Crystal & Space group & Case & Method & Remark & Result \\
\hline
4H-SiC & P63mc & In on Si's site, on the hexagonal site of Si, net spin 1 μB at charge 0 and 0 μB at charge -1 & r2SCAN & such energies were too low in their lab check & photon energy of vertical emission on electron capture at charge 0, if radiative 2.23 eV; Franck-Condon photoionization energy for electron release from charge -1 2.51 eV; vertical emission energy for radiative hole capture at charge state -1 0.10 eV; vertical photoionization energy for hole emission from charge state 0 0.37 eV \\
baddeleyite-type hafnium(IV) oxide & - & point defect Cr$_\text{Hf}$, total magnetization (μB): 2 for q = +2, 1 for q = +1 & HISS & the same atoms are lower as another defect; such values missed their lab check & photon energy of vertical emission on electron capture at charge +2, if radiative 4.61 eV \\
α-quartz silicon(IV) oxide & P3$_2$21 & point defect Bi$_\text{Si}$, total magnetization (μB): 1 for q = 0, 0 for q = -1 & DD-r2SCAN & such values missed their lab check & photon energy of vertical emission on electron capture at charge 0, if radiative 4.17 eV; Franck-Condon photoionization energy for electron release from charge -1 7.20 eV; vertical emission energy for radiative hole capture at charge state -1 3.38 eV; vertical photoionization energy for hole emission from charge state 0 6.41 eV \\
β-gallium sesquioxide & C2/m & point defect N$_\text{i}$, net magnetization 2 μB (q = +1), 1 μB (q = 0), metastable geometry for q = +1 & HSE06 & such energies were too low in their lab check & photon energy of vertical emission on electron capture at charge +1, if radiative 0.56 eV; Franck-Condon photoionization energy for electron release from charge 0 3.42 eV \\
AlN (aluminium nitride) & - & point defect Si$_\text{N}$, total magnetization (μB): 2 for q = +3, 3 for q = +2 & DD-r2SCAN & one charge is never the lowest (negative U); the spin is unsure; such values missed their lab check & photon energy of vertical emission on electron capture at charge +3, if radiative 2.43 eV; Franck-Condon photoionization energy for electron release from charge +2 6.41 eV; vertical emission energy for radiative hole capture at charge state +2 0.24 eV; vertical photoionization energy for hole emission from charge state +3 4.22 eV \\
Si (elemental silicon) & - & point defect Cd$_\text{i}$, net magnetization 1 μB (q = +1), 0 μB (q = 0), metastable geometry for q = +1 & DD-r2SCAN & one charge is never the lowest (negative U); such values missed their lab check & photon energy of vertical emission on electron capture at charge +1, if radiative 0.50 eV; vertical photoionization energy for hole emission from charge state +1 0.65 eV \\
beta-trisilicon tetranitride & - & point defect Ag$_\text{Si}$, total magnetization (μB): 1 for q = -2, 0 for q = -3 & HSE06 & such energies were too low in their lab check & photon energy of vertical emission on electron capture at charge -2, if radiative 1.92 eV; Franck-Condon photoionization energy for electron release from charge -3 3.24 eV; vertical emission energy for radiative hole capture at charge state -3 2.53 eV; vertical photoionization energy for hole emission from charge state -2 3.85 eV \\
GaAs (gallium monoarsenide) & - & point defect Ni$_\text{i}$, net magnetization 1 μB (q = +1), 0 μB (q = 0), metastable geometry for q = 0 & DD-r2SCAN & such values missed their lab check & photon energy of vertical emission on electron capture at charge +1, if radiative 0.29 eV; Franck-Condon photoionization energy for electron release from charge 0 1.02 eV; vertical emission energy for radiative hole capture at charge state 0 0.32 eV; vertical photoionization energy for hole emission from charge state +1 1.06 eV \\
GaN (gallium mononitride) & - & point defect K$_\text{Ga}$, total magnetization (μB): 2 for q = 0, 1 for q = -1 & HSE06 & the spin is unsure; such energies were too low in their lab check & photon energy of vertical emission on electron capture at charge 0, if radiative 1.43 eV; Franck-Condon photoionization energy for electron release from charge -1 2.63 eV; vertical emission energy for radiative hole capture at charge state -1 0.58 eV; vertical photoionization energy for hole emission from charge state 0 1.78 eV \\
monoclinic zirconium(IV) oxide & - & point defect Os$_\text{Zr}$, total magnetization (μB): 2 for q = 0, 1 for q = -1 & DD-r2SCAN & the host also self-traps holes; such values missed their lab check & vertical emission energy for radiative hole capture at charge state -1 3.05 eV; vertical photoionization energy for hole emission from charge state 0 4.81 eV \\
HfZrO4 & Pc & Cu on Hf's site, net spin 1 μB at charge -2 and 0 μB at charge -3 & DD-r2SCAN & such values missed their lab check & photon energy of vertical emission on electron capture at charge -2, if radiative 0.74 eV; Franck-Condon photoionization energy for electron release from charge -3 3.17 eV \\